DFT results

At the DFT (LDA) level, spinel CdIn2O4 (Fd-3m) shows an electron effective mass m* of 0.13 m_e. According to WC, Pb3S2Se (P-3m1) (remark: doubtful) has an electron effective mass m* of 0.12 m_e. According to LAK, ordered AlP$_{0.25}$As$_{0.75}$ (Cm) (remark: doubtful) has an electron effective mass m* of 0.39 m_e. According to mBJ, TiO2-II (Pbcn) (+1.5% biaxial strain in the (010) plane) (remark: doubtful) has an electron effective mass m* of 2.54 m_e. Experimentally, unstrained TiO2 (anatase, I41/amd) has an electron mass of 1 m_e (smallest effective mass, slightly oxygen-deficient). According to DFT-PBE, Hf3SnO8 (P4/mmm) has an electron effective mass m* of 0.36 m_e. According to r²SCAN+D3(BJ), ordered In$_{0.25}$Ga$_{0.75}$Te (P3m1) has an electron effective mass m* of 0.35 m_e. At the GLLB-SC level, InGaO$_3$ (Cm) (+3% uniaxial strain along [010]) shows an electron effective mass m* of 0.25 m_e. At the PBE+U level, Sr2HfTiO6 (P4/mmm) (-1% uniaxial strain along [100]) shows an electron effective mass m* of 0.65 m_e.